PdRhSe3 (R-3, no. 148), neutral interstitial helium atom, 30-atom simulation cell, with respect to the elemental phases / GGA-PBEsol / energy of formation 0.95 eV
Ir2Si2Sr (I4/mmm, no. 139), neutral iridium on the silicon site, 45-atom simulation cell, with respect to the elemental phases / HSE (remark: doubtful: it includes the strain energy of another functional's geometry) / energy of formation 2.80 eV
Al2GaInN4 (Amm2, no. 38), neutral indium vacancy, 32-atom simulation cell, with respect to the elemental phases / PET-OMat-S+D3(BJ) (machine-learned potential) / energy of formation 5.90 eV
C4Nb2SiTa (P3m1, no. 156), neutral tantalum on the silicon site, 32-atom simulation cell, with respect to the elemental phases / r²SCAN / energy of formation -0.51 eV